DFT results

Calculations on ZrO1.71N0.19 on 4H-SiC with r2SCAN with hybrid band edges (remark: a learned potential made the glass; this method failed a lab check: barrier for electrons) yield a conduction band discontinuity ΔEc (positive if higher in ZrO1.71N0.19) of 0.014 eV. Calculations on the In(101)/ZrSiO4(100) interface with r2SCAN+rVV10 with HSE06 band edges yield an n-type SBH of 1.67 eV. With r2SCAN+rVV10 with HSE06 band edges, we obtain for Cmcm ZrSi(010) on R-3c Ga2O3(10-11) (remark: this method failed a lab check: a barrier's change between two metals on one substrate) an n-type SBH of 0.35 eV and a p-type SBH of 4.28 eV. Calculations on the cubic TiC(100)/trigonal HfS2(0001) interface with r2SCAN+rVV10 with HSE06 band edges (remark: this method failed a lab check: a barrier's change between two metals on one substrate) yield an n-type SBH of 0.25 eV and a p-type SBH of 1.60 eV.